Ge replacing N in hexagonal GaN (net spin 3 μB at charge +2 and 2 μB at charge +1, in a metastable form at charge +1) was studied in DD-r²SCAN (remark: such values missed their lab check), where its vertical emission energy if radiative (electron capture at charge +2) equals 2.06 eV, its vertical photoionization energy (electron release from charge +1) equals 3.17 eV, its vertical emission energy if radiative (hole capture at charge +1) equals 0.52 eV and its vertical photoionization energy (hole release from charge +2) equals 1.63 eV.
A Si atom (bonded to 3 O at 1.61 to 1.63 Å and 1 Se at 2.22 Å; bonded to the added Se; 1.7 Å into the amorphous SiO2 from the interface) at an N dangling bond (backed by two Si) with Se in place of the N (charge 0; 2.1 Å into the amorphous SiO2 from the interface) in a stack of SiO2/Si(001) system with nitrogen incorporation was studied in HSE06 ΔSCF (remark: atoms' shifts narrowly missed their lab check; one small model of the interface; the frozen core made Si's shifts 12% too large in test molecules), where its core-level Si 2p binding-energy shift (relative to the same atom without the defect) equals 0.00 eV.
the gas-phase reaction Si(CH3)3(OC(CH3)(CHC(CH3)(O))) → Si(CH3)3(OC(CH3)(CHCO)) + CH3 was studied in ωB97M-V//PBE0-D3(BJ), where its reaction enthalpy at 298 K equals 353.8 kJ/mol.
Within r²SCAN + spin-orbit coupling, Ca5Ge3 in No. 140 (r2SCAN structure) (remark: the structure isn't fully relaxed; its Fermi surface is small, so slight doping could change this greatly) is found to have a mean Fermi velocity of 2.31 ×10⁵ m/s.
Within ωB97M-V//ωB97X-D3(BJ), the gas-phase dissociation MoOCl(NMe2)⁺ → MoOCl⁺ + NMe2 (remark: not checked against measurements) is found to have a dissociation energy at 0 K of 4.08 eV.
A Ga atom (bonded to 5 O; 3.43 Å from the defect) at interstitial H (charge -1; as H on metal; nearest metals Zn at 1.7 Å, In at 1.8 Å, Ga at 2.9 Å, Zn at 3.0 Å and In at 3.2 Å) in non-crystalline InGaZnO4 was studied in r2SCAN meta-GGA (remark: not checked against measurements; a learned potential made the glass; usually not the lowest form at this charge; includes a lasting rearrangement of the glass; without the cell's charged background, about 0.2 eV higher per unit of positive charge; with the core hole its sign may differ), where its initial-state Ga 1s binding-energy shift (relative to its element's mean in the defect-free film) equals 0.34 eV and its initial-state Ga 1s binding-energy shift (relative to the same atom without the defect) equals 0.03 eV.
Within r²SCAN+rVV10, the reaction Ru(dmbd)(CO)3 → RuC9H10O3(NH2)* (in which the surface's Si-N bond parts, with what it took from the surface in brackets; Ru(dmbd)(CO)3 = tricarbonyl(2,3-dimethylbutadiene)ruthenium) on amorphous Si3N4 with surface densities of 4.3 NH2 and 4.3 NH per nm² (1.16 nm² cell) (remark: one patch of a glass that a learned potential made; the slab has a lower form) is found to have a Bader charge of the reacting Si atom at the transition state of 3.18 e, a Bader charge of the reacting N atom at the transition state of -1.26 e, a Bader charge of the reacting C atom at the transition state of 0.99 e and a Bader charge of the reacting O atom at the transition state of -1.27 e.
MoO2I2_ads + Si(CH3)3_ads → MoO2I_ads + SiI(CH3)3_ads over Mo(110) was studied in r²SCAN+rVV10//rev-vdW-DF2 (remark: this method puts whole depositions too far uphill; a bond is so stretched that an adsorbate may be little more than its pieces), where its reaction energy (each species adsorbed separately) equals 1.73 eV.
the gas-phase reaction CH3NHCCH → CH3NCCH + H was studied in optB88-vdW//PBE0-D3(BJ) (remark: not checked against measurements), where its reaction enthalpy at 298 K equals 324.3 kJ/mol.
Within B2GP-PLYP-D3(BJ)//ωB97X-D3(BJ), the gas-phase dissociative electron attachment e⁻ + InH2Et → InHEt + H⁻ (remark: not checked against measurements) is found to have a thermochemical threshold energy at 0 K of 2.40 eV.
Within DLPNO-CCSD(T)/CBS//B3LYP-D4 plus ωB97M-V/SMD solvation, the wet-chemical oxidation of silicon by an aqueous NH3/H2O2 mixture as modeled at the Si-Si bond of the SiH2(SiH3)-SiH3 cluster (3 further explicit waters, etchant at 1 mol/L, its parts already together, multistep oxidation) (remark: this method missed its lab check; the change with temperature is unreliable) is found to have a log10 of the Eyring rate per bond in s⁻¹ (80 °C, 1 mol/L of preassociated etchant) of -1.2.
Within transition-state theory on ωB97M-V//r²SCAN+rVV10, the reaction O-H* + MoO2Cl2 → O-MoO2Cl* + HCl at a full inhibitor layer of methanesulfonic acid (bound by MeSO3H + OH* → CH3SO3* + H2O; 3.4 per nm²) on amorphous SiO2 with 4.1 OH per 100 Å² of surface (1.45 nm² cell, gas at 10 Pa) (remark: not checked against measurements; one patch of a glass that a learned potential made; the slab has a lower form; with estimated vibrations) is found to have a log10 of the rate constant of the reaction from the adsorbed state in s⁻¹ (400 °C) of -3.4.